| crystal | case | theory | remark | ¹⁷O isotropic hyperfine coupling constant [MHz] | oxygen-17 principal hyperfine parameter A of smallest magnitude [MHz] | ¹⁷O hyperfine principal value (intermediate in magnitude) [MHz] | largest-magnitude principal value of the ¹⁷O hyperfine tensor [MHz] |
|---|---|---|---|---|---|---|---|
| non-crystalline InGaZnO4 formed by cooling at 270 kelvin per picosecond | O atom (neighbours Ga at 1.88 Å (which has 4 O), Zn at 1.98 Å (3 O), Zn at 2.04 Å (4 O), In at 2.37 Å (5 O); 3.19 Å from the defect) at an O vacancy (charge +1; the missing O was bonded to 1 In and 2 Zn; nearest metals Zn at 1.9 Å, Zn at 2.0 Å, In at 2.7 Å, Ga at 3.6 Å and Zn at 3.6 Å) | HSE06 on r2SCAN geometries | not checked against measurements; a learned potential made the glass; this form is never the stable one in HSE06 | -51.2 | -42.0 | -42.2 | -69.3 |